Computed values

crystal  symmetry  functional  result  experiment
super-Cmcm indium antimonide  -  r²SCAN+rVV10  density 7.04 g/cm3; signed distance to the hull of all other phases (positive above) 136 meV/atom; atomisation energy per atom 2.79 eV atom⁻¹; N(E_F) 0.32 per eV per atom  InSb (cubic, F-43m): density = 5.789 g/cm³ (single crystal, 298 K); InSb (zincblende, F-43m): cohesive energy = 2.8 eV per atom
BiSiS3  P21/c  a fit to the RPA's screening (on r²SCAN's bands)  inverse screening radius 1.24 Å⁻¹  -